Calculated properties

## clean Mo(110) surface, reaction AlMe2(OiPr) → C5H12AlO* + H* (by C-H scission; AlMe2(OiPr) = isopropoxodimethylaluminium), in-plane cell area 1.12 nm²
r2SCAN+rVV10 results
remark: other bonds change too
Bader atomic charge of the Mo atom taking part in the reaction, at the transition state: 0.01 e
Bader atomic charge of the C atom taking part in the reaction, at the transition state: -0.95 e
Bader atomic charge of the H atom taking part in the reaction, at the transition state: -0.18 e

## surface reaction Al(CH₃CH(CH₂)CH₃)2F(ads) → Al(CH₃CH(CH₂)CH₃)2(ads) + F(ads) on NiAl(110) with mixed Al/Ni termination
rev-vdW-DF2 results
remark: this method missed its lab check; no saddle was found on the path; the top lies below the separated reactants or products
peak energy of the proposed reaction pathway with respect to the adsorbed reactant: 0.56 eV
barrier along the proposed path, relative to the gas-phase reactant: -1.17 eV

## low-density amorphous structure of InGaZnO₄ at 5.24 grams per cubic centimetre, O atom (bonded to 2 In and 1 Ga; 3.88 Å from the defect) at interstitial H (charge +1; as a hydroxyl; nearest metals Zn at 2.4 Å, In at 2.6 Å, Zn at 2.6 Å, Zn at 2.8 Å and In at 2.9 Å)
r2SCAN meta-GGA results
remark: such values missed their lab check; a learned potential made the glass
¹⁷O C_Q: 5.68 MHz
electric field gradient asymmetry parameter: 0.37

## monoclinic ZrO2 in P21/c, Ti on Zr's site, charge -2, spin 1, about C1 symmetry, nucleus: O with 3 Zr at 2.11 to 2.19 Å and 1 Ti at 2.31 Å, 2.31 Å from the atom with the most spin
PBEsol on HSE06 geometries results
isotropic ¹⁷O hyperfine constant A_iso: 1.89 MHz
oxygen-17 anisotropic hyperfine constant b, defined by A∥ = a + 2b: 0.61 MHz
¹⁷O NQCC: -0.99 MHz
Voronoi spin population of the atom: 0.027 electrons

## ZrN in Fm-3m, free-standing 1.83 nm thick (100) film, 8 atomic layers, 300 K, current along [001]
r2SCAN meta-GGA results
remark: not checked against measurements
ballistic conductance per unit width at E − E_F = -0.2 eV: 21.4 G₀/nm
ballistic conductance per unit width at E − E_F = -0.1 eV: 21.7 G₀/nm
ballistic conductance per unit width at E − E_F = +0.1 eV: 22.4 G₀/nm
ballistic conductance per unit width at E − E_F = +0.2 eV: 23.4 G₀/nm

## rhombohedral MoS₂, arsenic replacing sulfur, substitutional site 3a, coordination number 3 with Mo ligands, mean bond length at the site 2.40 Å
HSE06 + a hydrogenic model with r2SCAN's band mass results
remark: not checked against measurements
acceptor ionization energy (0/-1): 0.08 eV
transition level ε(0/-1) measured down from the CBM: 1.25 eV

## 2-atom Ru cluster on clean W₂N(001) in the tetragonal β-Mo₂N structure type, lowest total energy among the structures sampled, no cluster-surface reaction
RPBE results
remark: the same calculation in r2SCAN+rVV10 missed its lab check; rests on an intact structure that is metastable against reacting with the surface; the surface is metastable, as it has a lower form
energy released per atom when isolated adatoms aggregate into the cluster (positive if exothermic): -0.31 eV
binding energy of one atom to the rest of the adsorbed cluster, relative to an isolated adatom (positive if bound): -0.62 eV
E_f/atom, referenced to the bulk metal: 1.17 eV
per-atom atomisation energy of the adsorbed cluster into gas-phase atoms, leaving the clean slab: 4.80 eV

## Br adlayer on the Si-terminated NbSi₂(101̄2) surface, slab cell with a surface area of 1.53 nm²
r2SCAN+rVV10//rev-vdW-DF2 results
remark: not checked against measurements; the surface itself rearranges
average formation energy per adsorbate with respect to Br₂ gas, 6.5 adsorbates/nm²: -2.04 eV
average formation energy per adsorbate with respect to Br₂ gas, 7.8 adsorbates/nm²: -1.88 eV
average formation energy per adsorbate with respect to Br₂ gas, 9.1 adsorbates/nm²: -1.71 eV

## a-HfO₂ with a surface OH coverage of 6.7 per nm², reaction OH* + nPrCOOH → C4H7O2* + H2O (nPrCOOH = butanoic acid), cell footprint 1.19 nm², gas pressure set to 10 Pa
transition-state theory on ωB97M-V//r2SCAN+rVV10 results
remark: r2SCAN+rVV10 missed its lab check on sticking probabilities; an upper limit; no saddle was found; one patch of a glass that a learned potential made; with estimated vibrations
log10 of the reaction probability per surface collision at 250 °C: 0.0

## a-SiO₂ with a surface OH coverage of 4.1 per nm², reaction PH2(tBu) → C4H10P* + H* (by P-H scission, with the H going to the surface's O, opening one of the surface's Si-O bonds; PH2(tBu) = (tert-butyl)phosphine), in-plane cell area 1.45 nm²
r2SCAN+rVV10 results
remark: one patch of a glass that a learned potential made; the slab has a lower form
bond distance of the new H-O bond in the final state: 0.98 Å
bond distance of the new P-Si bond in the final state: 2.24 Å

## Si-terminated hexagonal MoSi₂(101̄1) surface with a layer of adsorbed P atoms, slab cell with a surface area of 1.07 nm²
RPBE//rev-vdW-DF2 results
remark: not checked against measurements; the surface itself rearranges
average formation energy per adsorbed species at 7.5 per square nanometre, relative to PH₃ and H₂ in the gas phase: -0.45 eV
average formation energy per adsorbed species at 9.4 per square nanometre, relative to PH₃ and H₂ in the gas phase: -0.34 eV
average formation energy per adsorbed species at 11.2 per square nanometre, relative to PH₃ and H₂ in the gas phase: -0.23 eV
average formation energy per adsorbed species at 13.1 per square nanometre, relative to PH₃ and H₂ in the gas phase: -0.12 eV
average formation energy per adsorbed species at 15.0 per square nanometre, relative to PH₃ and H₂ in the gas phase: -0.01 eV

## CH₃CNHCH₃ on Ru(101̄5)
rev-vdW-DF2 results
shortest C–Ru bond length between adsorbate and surface: 2.04 Å
shortest N–Ru bond length between adsorbate and surface: 2.17 Å
d_C–C of the adsorbed species: 1.50 Å
maximum C–N bond distance in the adsorbate: 1.47 Å